Calculated properties

PbZrN2 (R-3m) | WC (remark: doubtful: it includes the strain energy of another functional's geometry) | energy of formation: -0.7 eV/atom
In7GaTe3Se5 (P3m1) | PBEsol+D3 (remark: doubtful: it includes the strain energy of another functional's geometry) | energy of formation: -0.4 eV/atom
Fe5Ni6Ge (C2/m) | HSE06 (remark: doubtful: it includes the strain energy of another functional's geometry) | energy of formation: -0.2 eV/atom
TaP (tantalum phosphide) (Fm-3m) | RPA@r2SCAN | energy of formation: -0.5 eV/atom
C16H4F6As2S2 (P-1) | r2SCAN+D3(BJ) | energy of formation: -0.3 eV/atom
Bi4HfPt4Zr2 (Ama2) | LDA (remark: doubtful: it includes the strain energy of another functional's geometry) | energy of formation: -0.6 eV/atom
SnTi2V (P4_2/mmc) | TM (remark: doubtful: it includes the strain energy of another functional's geometry) | energy of formation: -0.3 eV/atom
Ga4Al2P3As3 (Pm) | PBEsol | energy of formation: -0.4 eV/atom